Calculated properties

RhBiS [P2_13, no. 198] by r2SCAN => rms vibrational amplitude of bismuth along a single axis at T = 0 K 0.029 Å, rms vibrational amplitude of rhodium along a single axis at T = 0 K 0.033 Å, rms vibrational amplitude of sulfur along a single axis at T = 0 K 0.046 Å
Ta2Ca3O8 [Cmce, no. 64] by r2SCAN => rms vibrational amplitude of calcium along a single axis at T = 0 K 0.047 Å, rms vibrational amplitude of tantalum along a single axis at T = 0 K 0.030 Å, rms vibrational amplitude of oxygen along a single axis at T = 0 K 0.060 Å
Zn2BaSi2 [I4/mmm, no. 139] by r2SCAN => rms vibrational amplitude of barium along a single axis at T = 0 K 0.037 Å, rms vibrational amplitude of zinc along a single axis at T = 0 K 0.048 Å, rms vibrational amplitude of silicon along a single axis at T = 0 K 0.052 Å
zirconium diselenide (ZrSe2) [R-3m, no. 166] by r²SCAN+rVV10 => rms vibrational amplitude of zirconium along a single axis at T = 0 K 0.043 Å, rms vibrational amplitude of selenium along a single axis at T = 0 K 0.043 Å
vimsite (calcium metaborate dihydrate) by r2SCAN => rms vibrational amplitude of calcium along a single axis at T = 0 K 0.052 Å, rms vibrational amplitude of hydrogen along a single axis at T = 0 K 0.133 Å, rms vibrational amplitude of boron along a single axis at T = 0 K 0.053 Å, rms vibrational amplitude of oxygen along a single axis at T = 0 K 0.059 Å
Hg1201 (Ba2CuHgO4) [P4/mmm, no. 123] by r2SCAN => rms vibrational amplitude of barium along a single axis at T = 0 K 0.036 Å, rms vibrational amplitude of copper along a single axis at T = 0 K 0.039 Å, rms vibrational amplitude of mercury along a single axis at T = 0 K 0.039 Å, rms vibrational amplitude of oxygen along a single axis at T = 0 K 0.064 Å
PtBiSbO6 [P-31c, no. 163] by r2SCAN => rms vibrational amplitude of bismuth along a single axis at T = 0 K 0.031 Å, rms vibrational amplitude of platinum along a single axis at T = 0 K 0.026 Å, rms vibrational amplitude of antimony along a single axis at T = 0 K 0.030 Å, rms vibrational amplitude of oxygen along a single axis at T = 0 K 0.055 Å
tantalum triselenide (TaSe3) [P2_1/m, no. 11] by r²SCAN+rVV10 => rms vibrational amplitude of tantalum along a single axis at T = 0 K 0.030 Å, rms vibrational amplitude of selenium along a single axis at T = 0 K 0.039 Å
BaCO3 [Pmmn] by r2SCAN => rms vibrational amplitude of barium along a single axis at T = 0 K 0.039 Å, rms vibrational amplitude of carbon along a single axis at T = 0 K 0.054 Å, rms vibrational amplitude of oxygen along a single axis at T = 0 K 0.066 Å
BaTiN2 [P4/nmm] by r2SCAN => rms vibrational amplitude of barium along a single axis at T = 0 K 0.037 Å, rms vibrational amplitude of titanium along a single axis at T = 0 K 0.038 Å, rms vibrational amplitude of nitrogen along a single axis at T = 0 K 0.059 Å
Ga2PdY [Cmcm, no. 63] by r2SCAN => rms vibrational amplitude of yttrium along a single axis at T = 0 K 0.040 Å, rms vibrational amplitude of palladium along a single axis at T = 0 K 0.038 Å, rms vibrational amplitude of gallium along a single axis at T = 0 K 0.043 Å
ZnCaO2 [Pna2_1, no. 33] by r2SCAN => rms vibrational amplitude of calcium along a single axis at T = 0 K 0.052 Å, rms vibrational amplitude of zinc along a single axis at T = 0 K 0.044 Å, rms vibrational amplitude of oxygen along a single axis at T = 0 K 0.060 Å
HfBi3K3Se8 [R-3m, no. 166] by r²SCAN+rVV10 => rms vibrational amplitude of potassium along a single axis at T = 0 K 0.064 Å, rms vibrational amplitude of bismuth along a single axis at T = 0 K 0.037 Å, rms vibrational amplitude of hafnium along a single axis at T = 0 K 0.037 Å, rms vibrational amplitude of selenium along a single axis at T = 0 K 0.045 Å
2H-gallium phosphide by r2SCAN => rms vibrational amplitude of gallium along a single axis at T = 0 K 0.042 Å, rms vibrational amplitude of phosphorus along a single axis at T = 0 K 0.046 Å
Mn7Pd9 [I4/mmm] by r2SCAN => rms vibrational amplitude of manganese along a single axis at T = 0 K 0.043 Å, rms vibrational amplitude of palladium along a single axis at T = 0 K 0.036 Å
Ir2Ba5O9 [P321, no. 150] by r2SCAN => rms vibrational amplitude of barium along a single axis at T = 0 K 0.038 Å, rms vibrational amplitude of iridium along a single axis at T = 0 K 0.027 Å, rms vibrational amplitude of oxygen along a single axis at T = 0 K 0.059 Å
MoWScO6 [P-31c, no. 163] by r²SCAN+U => rms vibrational amplitude of scandium along a single axis at T = 0 K 0.042 Å, rms vibrational amplitude of tungsten along a single axis at T = 0 K 0.026 Å, rms vibrational amplitude of molybdenum along a single axis at T = 0 K 0.031 Å, rms vibrational amplitude of oxygen along a single axis at T = 0 K 0.053 Å
HfCr3Cu2Se8 [R-3m, no. 166] by r2SCAN => rms vibrational amplitude of copper along a single axis at T = 0 K 0.048 Å, rms vibrational amplitude of chromium along a single axis at T = 0 K 0.044 Å, rms vibrational amplitude of hafnium along a single axis at T = 0 K 0.037 Å, rms vibrational amplitude of selenium along a single axis at T = 0 K 0.041 Å
CuBa2O4 [I4/mmm, no. 139] by r2SCAN => rms vibrational amplitude of barium along a single axis at T = 0 K 0.035 Å, rms vibrational amplitude of copper along a single axis at T = 0 K 0.037 Å, rms vibrational amplitude of oxygen along a single axis at T = 0 K 0.063 Å
Zr3Pd4Bi2Sb2 [I-42m] by r2SCAN => rms vibrational amplitude of zirconium along a single axis at T = 0 K 0.036 Å, rms vibrational amplitude of palladium along a single axis at T = 0 K 0.037 Å, rms vibrational amplitude of bismuth along a single axis at T = 0 K 0.031 Å, rms vibrational amplitude of antimony along a single axis at T = 0 K 0.036 Å
RbCuC2 [P42/mmc] by r2SCAN => rms vibrational amplitude of rubidium along a single axis at T = 0 K 0.061 Å, rms vibrational amplitude of copper along a single axis at T = 0 K 0.059 Å, rms vibrational amplitude of carbon along a single axis at T = 0 K 0.074 Å
rhombohedral aluminum carbide by r2SCAN => rms vibrational amplitude of aluminum along a single axis at T = 0 K 0.045 Å, rms vibrational amplitude of carbon along a single axis at T = 0 K 0.051 Å
La2SiO4Te [Pbcm] by r2SCAN => rms vibrational amplitude of lanthanum along a single axis at T = 0 K 0.034 Å, rms vibrational amplitude of silicon along a single axis at T = 0 K 0.041 Å, rms vibrational amplitude of oxygen along a single axis at T = 0 K 0.056 Å, rms vibrational amplitude of tellurium along a single axis at T = 0 K 0.038 Å
HoSeF [Pnma] by r2SCAN => rms vibrational amplitude of holmium along a single axis at T = 0 K 0.034 Å, rms vibrational amplitude of selenium along a single axis at T = 0 K 0.042 Å, rms vibrational amplitude of fluorine along a single axis at T = 0 K 0.065 Å
SrGa2P4O14 [P-1, no. 2] by r2SCAN => rms vibrational amplitude of strontium along a single axis at T = 0 K 0.047 Å, rms vibrational amplitude of gallium along a single axis at T = 0 K 0.037 Å, rms vibrational amplitude of phosphorus along a single axis at T = 0 K 0.039 Å, rms vibrational amplitude of oxygen along a single axis at T = 0 K 0.056 Å
chromium(III) oxychloride (CrOCl) [Pmmn, no. 59] by r²SCAN+U+rVV10 => rms vibrational amplitude of chromium along a single axis at T = 0 K 0.038 Å, rms vibrational amplitude of oxygen along a single axis at T = 0 K 0.051 Å, rms vibrational amplitude of chlorine along a single axis at T = 0 K 0.055 Å
TiPr2O5 [Pnma, no. 62] by r2SCAN => rms vibrational amplitude of praseodymium along a single axis at T = 0 K 0.032 Å, rms vibrational amplitude of titanium along a single axis at T = 0 K 0.038 Å, rms vibrational amplitude of oxygen along a single axis at T = 0 K 0.057 Å
In2AsP [I-42d, no. 122] by r²SCAN+rVV10 => rms vibrational amplitude of indium along a single axis at T = 0 K 0.041 Å, rms vibrational amplitude of arsenic along a single axis at T = 0 K 0.042 Å, rms vibrational amplitude of phosphorus along a single axis at T = 0 K 0.050 Å
matlockite-type strontium fluorochloride [P4/nmm, no. 129] by r2SCAN => rms vibrational amplitude of strontium along a single axis at T = 0 K 0.042 Å, rms vibrational amplitude of chlorine along a single axis at T = 0 K 0.058 Å, rms vibrational amplitude of fluorine along a single axis at T = 0 K 0.062 Å
alpha-thorium tetrachloride by r²SCAN+rVV10 => rms vibrational amplitude of thorium along a single axis at T = 0 K 0.033 Å, rms vibrational amplitude of chlorine along a single axis at T = 0 K 0.058 Å
ε-Ti2N [P42/mnm] by r2SCAN => rms vibrational amplitude of titanium along a single axis at T = 0 K 0.038 Å, rms vibrational amplitude of nitrogen along a single axis at T = 0 K 0.049 Å
strontium lanthanum aluminate (SrLaAlO4) [I4mm, no. 107] by r2SCAN => rms vibrational amplitude of strontium along a single axis at T = 0 K 0.036 Å, rms vibrational amplitude of lanthanum along a single axis at T = 0 K 0.031 Å, rms vibrational amplitude of aluminum along a single axis at T = 0 K 0.043 Å, rms vibrational amplitude of oxygen along a single axis at T = 0 K 0.056 Å